Calculations on the orthorhombic IrPt<sub>2</sub>(001) surface (Immm) (t<sub>film</sub> = 8.3 Å) with MACE-MPA-0 (machine-learned potential) yield a γ<sub>surf</sub> of 1.93 J/m2.

With LDA, we obtain for the (11-20) surface of MgZnO2 (P3m1) (9.8 Å film) (remark: doubtful: it includes the strain energy of another functional's geometry) a γ<sub>surf</sub> of 1.42 J/m2.

Calculations on the monoclinic IrPtSi<sub>2</sub>(010) surface (P2<sub>1</sub>/m) (t<sub>film</sub> = 3.6 Å) with MACE-MPA-0 (machine-learned potential) yield a γ<sub>surf</sub> of 1.27 J/m2.

With PET-OMAD-S (machine-learned potential), we obtain for the monoclinic Nb<sub>6</sub>C<sub>5</sub>(110) surface (t<sub>film</sub> = 4.5 Å) a γ<sub>surf</sub> of 2.85 J/m2.

With PBE, we obtain for the tetragonal MnGaGe(100) surface (P4/nmm) (t<sub>film</sub> = 3.9 Å) a γ<sub>surf</sub> of 1.11 J/m2.

With PBEsol, we obtain for the (001) surface of orthorhombic NiGe (Pnma) (5.8 Å film) (remark: doubtful: it includes the strain energy of another functional's geometry) a γ<sub>surf</sub> of 1.70 J/m2.

Calculations on the rhombohedral ordered LiTa<sub>0.5</sub>Nb<sub>0.5</sub>O<sub>3</sub>(11-20) surface (R-3) (t<sub>film</sub> = 7.8 Å) with MACE-MPA-0+D3(BJ) (machine-learned potential) yield a γ<sub>surf</sub> of 1.46 J/m2.

Calculations on the (0001) surface of Fe2Ni (P-3m1) (12.1 Å film) with revPBE (remark: doubtful: it includes the strain energy of another functional's geometry) yield a γ<sub>surf</sub> of 1.94 J/m2.

With MACE-MPA-0 (machine-learned potential), we obtain for the orthorhombic In<sub>2</sub>GaPAs<sub>2</sub>(100) surface (Imm2) (t<sub>film</sub> = 4.2 Å) a γ<sub>surf</sub> of 0.43 J/m2.

Calculations on the orthorhombic GaAl<sub>2</sub>N<sub>3</sub>(100) surface (Cmc2<sub>1</sub>) (t<sub>film</sub> = 4.7 Å) with RPBE (remark: doubtful: it includes the strain energy of another functional's geometry) yield a γ<sub>surf</sub> of 2.34 J/m2.

Calculations on the alpha-MoSi<sub>2</sub>(001) surface (t<sub>film</sub> = 11.7 Å) with PBEsol yield a γ<sub>surf</sub> of 2.62 J/m2.

With PET-MAD-S 1.6 (machine-learned potential), we obtain for the orthorhombic ordered In<sub>0.5</sub>Al<sub>0.5</sub>N(010) surface (Pna2<sub>1</sub>) (t<sub>film</sub> = 16.6 Å) a γ<sub>surf</sub> of 1.89 J/m2.

With PET-OMat-S (machine-learned potential), we obtain for the rock-salt HfN(001) surface (t<sub>film</sub> = 11.2 Å) a γ<sub>surf</sub> of 1.15 J/m2.

With PBE, we obtain for the (010) surface of Ca6AuMg (C2/m) (8.7 Å film) a γ<sub>surf</sub> of 0.36 J/m2.

Calculations on the hexagonal MoGe(10-10) surface (P6/mmm) (t<sub>film</sub> = 15.6 Å) with r2SCAN (remark: doubtful: it includes the strain energy of another functional's geometry) yield a γ<sub>surf</sub> of 1.82 J/m2.

Calculations on the (111) surface of Fe (Fm-3m) (3.9 Å film) with MEAM (force field) yield a γ<sub>surf</sub> of 2.08 J/m2. Measurements on Fe (phase not stated) find a mean surface energy of 2.1 J/m² (generally measured just below melting point).